compound & symmetry & system & functional & remark & result \\
\hline
4H-silicon carbide & - & nearest-neighbor Oᵢ–Mg_Si pair, 4H polytype, charge -1, spin 1/2, on the quasi-cubic site of Si, about Cs symmetry, nucleus: Si with 1 O at 1.63 Å and 3 C at 1.84 to 1.85 Å, 2.63 Å from the atom with the most spin & r²SCAN on HSE06 geometries & - & net spin on the atom (in its Voronoi cell) 0.015 electrons \\
diffusion of the pair of substitutional S and a vacancy on Si sites along the coincidence interface of tetragonal MoSi2(110) with β-Si3N4(0001) & - & matched at 3:1 surface cells, rotated by 29.9°, Si3N4 strained by 3.1% and 2.8% & PBEsol & the same calculation in r2SCAN missed its lab check; an idealized interface & migration barrier (along [-111]) 2.47 eV; migration barrier (in the plane, perpendicular to [-111]) 2.47 eV; migration barrier in the easiest direction minus the bulk's 1.35 eV; migration barrier in the easiest direction minus the bulk's, plus the segregation energy 0.01 eV \\
lone Hf adatom on stepped Rh(111) at the B step (triangular microfacet) & - & - & PBEsol & - & energy at the step's foot relative to the terrace -0.901 eV \\
O vacancy with added N near the amorphous SiO₂/amorphous InGaZnO₄ interface & - & 6.3 Å into the amorphous InGaZnO4 from interface 2 & HSE06 & one site in one model; an unsure charge correction; a lower structure may be missing; includes a wider rearrangement of the stack; its depth differs with its charge; not checked against measurements & passivation reaction energy (negative if exothermic) exchanging atoms with N2 molecules (Fermi level at mid-gap of amorphous InGaZnO4) 0.77 eV; passivation reaction energy (negative if exothermic) from NH3, releasing 3/2 H2 (Fermi level at mid-gap of amorphous InGaZnO4) 1.88 eV \\
α-Ga₂O₃ (R-3c) containing 1.3×10²¹ cm⁻³ substitutional Zr on Ga sites (3.12% site fraction) & - & periodic array of neutral dopants, at the undoped r2SCAN lattice, no spin-orbit coupling & HSE06 on r²SCAN geometries & not checked against measurements & shift of the valence band edge on doping (aligned at the host's cores) -0.068 eV; spectral weight kept by the valence band edge 96 %; share of the valence band edge on Zr 0.1 %; shift of the conduction band edge on doping (aligned at the host's cores) -0.060 eV; spectral weight kept by the conduction band edge 97 %; share of the conduction band edge on Zr 0.4 % \\
a-In-Sn-Zn-O (In:Sn:Zn = 4:1:1) containing an H_i defect & - & - & HSE06 (relaxed in HSE06) & a learned potential made the glass; not checked against measurements; the RPA puts such levels lower in energy; some of its traps are shallow in r2SCAN, and may ionise in a larger cell & standard deviation over sites of the transition level (+1/-1) 0.25 eV; standard deviation over sites of the transition level (+1/-1, after any downhill hop at each charge) 0.26 eV \\
HZO & Pc & nearest-neighbor V_O–W_Hf pair, an ordered alloy, in its lowest form at each charge & HSE06 & the supercell may bias an open shell's anisotropy; not checked against measurements & transition level above the valence band top at a hydrostatic volume change of -1.5% (+4/+3) 2.938 eV; transition level above the valence band top at a hydrostatic volume change of +1.5% (+4/+3) 3.044 eV; transition level above the valence band top at -2% biaxial strain in the (001) plane (+4/+3) 2.835 eV; transition level above the valence band top at -1% strain under uniaxial stress along [100] (+4/+3) 2.953 eV; transition level above the valence band top at +1% strain under uniaxial stress along [100] (+4/+3) 3.024 eV \\
amorphous indium gallium zinc oxide with an atomic ratio of In:Ga:Zn = 1:2:1 & - & O atom (bonded to 1 In and 2 Ga; 3.12 Å from the defect) at an O vacancy holding one H (charge -1; as H on metal; the missing O was bonded to 1 In, 1 Ga and 1 Zn; nearest metals In at 1.6 Å, Zn at 1.9 Å, Ga at 2.1 Å, Ga at 3.1 Å and Ga at 3.3 Å) & r2SCAN & such values missed their lab check; a learned potential made the glass; it may ionize in a larger cell; metals trap two of the electrons, and in HSE06 such forms are almost never as stable as charge +1; includes a lasting rearrangement of the glass & quadrupole coupling C_Q of ¹⁷O 5.18 MHz; field-gradient asymmetry η 0.59 \\
excess Y atom in non-crystalline Ta₅₀N₃₂O₁₈ & - & relaxed from the largest voids, mean over sites & PBEsol on r²SCAN geometries & not checked against measurements; a learned potential made the glass & solution energy (against bulk Y) -2.52 eV \\
monoclinic hafnium oxide & - & nearest-neighbor Ta_Hf–Sc_Hf pair, charge 0, atom: O with 1 Ta at 1.93 Å, 1 Hf at 2.08 Å and 1 Sc at 2.23 Å, 1.9 Å from the defect & r²SCAN ΔSCF & such values missed their lab check & core-level O 1s binding-energy shift (relative to the same site in the perfect crystal) 0.16 eV; core-level O 1s binding-energy shift (relative to the mean over O's sites in the perfect crystal) -0.09 eV; initial-state part of the O 1s shift (relative to the same site in the perfect crystal) 0.34 eV; final-state (screening) part of the O 1s shift (relative to the same site in the perfect crystal) -0.18 eV \\
amorphous In-Zn-O with In:Zn = 1:2 & - & O atom (bonded to 3 In; 3.58 Å from the defect) at an O vacancy holding one H (charge -1; as H on metal; the missing O was bonded to 2 In and 2 Zn; nearest metals Zn at 1.9 Å, In at 2.1 Å, Zn at 2.4 Å, In at 2.5 Å and Zn at 2.9 Å) & r2SCAN & not checked against measurements; a learned potential made the glass; it may ionize in a larger cell; metals trap two of the electrons, and in HSE06 such forms are almost never as stable as charge +1; includes a lasting rearrangement of the glass; without the cell's charged background, about 0.2 eV higher per unit of positive charge; with the core hole its sign may differ & initial-state O 1s binding-energy shift (relative to its element's mean in the defect-free film) -0.46 eV; initial-state O 1s binding-energy shift (relative to the same atom without the defect) 0.01 eV \\
Cl substituting for O in a stack of amorphous HfO₂ sandwiched between TiN(001) electrodes & - & 2.4 Å from the electrode's outer plane at interface 1, at a site bonded to 2 Hf + 1 Ti, 8.6×10¹³ per cm² & HSE06 & one site in one model & number of Bader electrons that the electrode gains from the defect 0.47; Bader charge of the Cl atom -0.72 e \\
TMS-functionalized amorphous SiO₂ with 2.1 O-TMS groups/nm² and 2.1 OH groups/nm² & - & etch step (*O)3Si(OSi(CH3)3) + H2O(g) → (*O)3Si(OH) + Si(CH3)3(OH)(g) (H2O replacing OSi(CH3)3), at the Si that starts bonded to O at 1.59, O at 1.61, O at 1.65 and O at 1.65 Å, whose 1.59 Å bond breaks, 1.45 nm² cell & HSE06-D3(BJ)//r²SCAN+rVV10 with a CCSD(T) cluster correction & r2SCAN+rVV10 missed its lab check on barriers; one patch of a glass that a learned potential made; one site of one small amorphous model & activation barrier (from the adsorbed state) 1.37 eV; transition-state energy (relative to the separated reactants) 1.09 eV; reverse barrier (from the adsorbed products) 1.25 eV; overall barrier (largest rise from any state to a later one, desorption included) 1.37 eV \\
c-silicon & - & nearest-neighbor Mnᵢ–Ga_Si pair, charge +1, spin 5/2, about C3v symmetry, nucleus: Si with 4 Si at 2.36 to 2.42 Å and 1 Mn at 2.82 Å, 2.82 Å from the atom with the most spin, mean of 3 alike & PBEsol on HSE06 geometries & - & net spin on the atom (in its Voronoi cell) 0.047 electrons \\
cuprous oxide & Pn3̄m & Cl_O defect, net spin 0 μB at charge +1 and 1 μB at charge 0 & DD-r²SCAN & it has rearranged away from the named sites; one charge is never the lowest (negative U); one vibration describes it poorly; from an extrapolated curve; such barriers missed their lab check, and real ones can be far lower & classical capture barrier from the configuration-coordinate curves (electron capture at charge +1) 0.28 eV; Marcus capture barrier (electron capture at charge +1) 0.01 eV; Marcus capture barrier (hole capture at charge 0) 0.01 eV \\
additional H adatom on Al/Rh-terminated RhAl(110) already covered with 7.9 H per nm² & - & 1.01 nm² cell & rev-vdW-DF2 & - & shortest bond from adsorbate H to surface Rh 1.64 Å \\
2H-molybdenum disulfide & - & nearest-neighbor Ta_Mo–Cl_S pair, 2H polytype, at the measured lattice, charge 0, atom: Mo with 5 S at 2.39 to 2.41 Å and 1 Cl at 2.47 Å, 2.5 Å from the defect & HSE06 ΔSCF on r²SCAN geometries & such values missed their lab check, which had only other elements & core-level Mo 3d binding-energy shift (relative to the perfect crystal) 0.09 eV \\
the gas-phase oxidative addition TaHCp2 + CH3OH → TaH2(CH3O)Cp2 & - & - & PBE0-D3(BJ)//ωB97X-D3(BJ) & the same calculation in ωB97M-V missed its lab check on activation energies; strong spin-orbit coupling is left out & activation enthalpy at 298 K (from separated reactants, singlet path) -3.8 kJ/mol \\
gallium nitride & P6₃mc & primary Ga recoil, wurtzite structure, bonded to 4 N, 192-atom cell at 0 K, kicked about 3° off [000-1], 69° from pointing at a bonded neighbour, on a line that passes 0.2 Å from the N atom 3.2 Å ahead, one trajectory after a recoil of 51.4 eV & HSE06 on r²SCAN geometries & not checked against measurements & potential energy over the perfect crystal's (at the trajectory's highest frame) 42.30 eV \\
fluorite calcium fluoride & - & interstitial potassium diffusion, path: the lowest for long-range travel, charge +1 & r2SCAN & not checked against measurements & migration barrier at a hydrostatic volume change of -1.5% 2.308 eV; migration barrier at a hydrostatic volume change of +1.5% 2.188 eV; migration barrier at -2% biaxial strain in the (001) plane in the most favourable orientation 2.297 eV; migration barrier at -1% strain under uniaxial stress along [110] in the most favourable orientation 2.195 eV; migration barrier at +1% strain under uniaxial stress along [110] in the most favourable orientation 2.171 eV \\
zinc-blende InP & F-43m & N on P's site next to O on P's site, charge 0, spin 1/2, about Cs symmetry, nucleus: N with 4 In at 2.23 to 2.25 Å, part of the defect, 2.25 Å from the atom with the most spin & HSE06 & - & isotropic ¹⁴N hyperfine coupling a 47.4 MHz; axial ¹⁴N hyperfine coupling b (A∥ = a + 2b) 3.57 MHz; quadrupole coupling eQVzz/h of ¹⁴N -0.31 MHz; field-gradient asymmetry η 0.50; net spin on the atom (in its Voronoi cell) 0.095 electrons; net s spin on the atom (in its PAW sphere) 0.016 electrons \\
amorphous Ta₂O₅ slab bearing 4.7 OH per square nanometer of surface & - & band of the Ta-O stretch of OH bonded to Ta (the lower in wavenumber of 2 such; one mode per cell), 1.3 nm² cell & r²SCAN+rVV10 & such values missed their lab check in r2SCAN+rVV10; one small patch, and a learned potential made the glass; less sure, as it couples to atoms that were held & harmonic wavenumber 576 cm-1; harmonic wavenumber with D in place of H 571 cm-1 \\
melt-quenched amorphous InGaZnO₄ (quench rate 270 K/ps) & - & O atom (bonded to 1 In, 1 Ga and 1 Zn; 3.87 Å from the defect) at interstitial H (charge -1; as a hydroxyl; nearest metals Zn at 2.3 Å, Zn at 2.4 Å, In at 3.0 Å, Ga at 3.0 Å and In at 3.0 Å) & LAK on r²SCAN geometries & such values missed their lab check; a learned potential made the glass; metals trap two of the electrons, and in HSE06 such forms are almost never as stable as charge +1 & quadrupole coupling C_Q of ¹⁷O 3.65 MHz \\
gaseous PH2I & - & name: iodophosphine & binary-encounter-Bethe (BEB) theory on G0W0 levels//ωB97X-D3(BJ) & not checked against measurements & total electron-impact ionization cross section at 70 eV 10.1 Å²; total electron-impact ionization cross section at 100 eV 9.21 Å²; total electron-impact ionization cross section at 200 eV 6.65 Å²; total electron-impact ionization cross section at 500 eV 3.63 Å²; total electron-impact ionization cross section at 1000 eV 2.13 Å² \\
trimolybdenum silicide & Pm3̄n & Cr3Si-type structure, in shear on (001) along [010], other stresses relaxed & r2SCAN & - & strain energy (at 21% shear strain) 218.6 meV/atom; strain energy (at 24.5% shear strain) 285.2 meV/atom; strain energy (at 28% shear strain) 355.7 meV/atom \\
aluminum antimonide & F4̄3m & zinc on the aluminum sublattice at the Sb-core 30° Shockley partial dislocation, Burgers vector 1/6⟨112⟩, line along ⟨110⟩, glide plane (111), core structure: glide set, with its core atoms paired along the line, one defect per 17.5 Å of line & r2SCAN & this method missed its lab check in Si; includes the potential of a charged line, which depends on the cell & binding energy to the dislocation (positive if they attract, Fermi level 0.14 eV above the valence band) 0.30 eV; binding energy to the dislocation (positive if they attract, Fermi level 0.78 eV above the valence band) 0.30 eV \\
α-Al₂O₃(0001) bearing 15.3 bridging OH per nm² (hydroxylated) & - & reaction O-H* + O-AlH2(NEtMe2)* → (O)2AlH(NEtMe2)* + H2 (later ligand exchange; following O-H* + AlH3(NEtMe2) → O-AlH2(NEtMe2)* + H2; the grafted Al is bonded to one O and one OH of the surface), 1.37 nm² cell & r²SCAN+rVV10 & this method missed its lab check on barriers; the product probably has a lower form & reverse barrier (from the adsorbed products) 0.93 eV \\
gaseous InCl2(NiPr2) & - & name: dichloro(diisopropylamido)indium & binary-encounter-Bethe (BEB) theory on G0W0 levels//ωB97X-D3(BJ) & not checked against measurements & electron-impact ionization rate coefficient (Maxwellian electrons, kT = 2 eV) 6.8e-16 m³/s; electron-impact ionization rate coefficient (Maxwellian electrons, kT = 3 eV) 5.7e-15 m³/s; electron-impact ionization rate coefficient (Maxwellian electrons, kT = 5 eV) 3.9e-14 m³/s; electron-impact ionization rate coefficient (Maxwellian electrons, kT = 10 eV) 2.1e-13 m³/s \\
alpha-quartz germanium dioxide & P3₁21 & Al_Ge defect, net spin 2 μB at charge +1 and 1 μB at charge 0, in a metastable form at charge 0 & DD-r²SCAN & such values missed their lab check & emission width at 0 K (electron capture at charge +1) 0.65 eV \\
wurtzite AlN & P63mc & Ge on Al's site next to Zn on Al's site, charge +1, spin 1/2, about C1 symmetry, nucleus: Zn with 4 N at 1.95 to 2.22 Å, part of the defect, 2.22 Å from the atom with the most spin & HSE06 & the isotropic part lacks core polarization & isotropic ⁶⁷Zn hyperfine coupling a -52.9 MHz; axial ⁶⁷Zn hyperfine coupling b (A∥ = a + 2b) 8.73 MHz \\
Ta2AlC & P63/mmc & Cl migration by the interstitial mechanism, in the slowest direction, along [001] & PBEsol + harmonic transition-state theory on rescaled r²SCAN geometries and vibrations & not checked against measurements & log10 of the diffusivity in m²/s (100 °C) -87.9; log10 of the diffusivity in m²/s (400 °C) -51.3; log10 of the diffusivity in m²/s (800 °C) -34.4; activation energy of diffusion (Arrhenius slope at 400 °C) 6.07 eV; log10 of the diffusion prefactor D0 in m²/s (400 °C) -5.9 \\
GaAs(110) slab with a single H adsorbed on every top-layer As and a single OH on every top-layer Ga & - & band of the bend of OH bonded to Ga (the higher in wavenumber of 2 such; one mode per cell) at the reacting site after the step O-H* + SiMe3(NMe2) → O-SiMe3* + HNMe2, 1.4 nm² cell & rev-vdW-DF2 & the product may have lower forms & harmonic wavenumber 895 cm-1 \\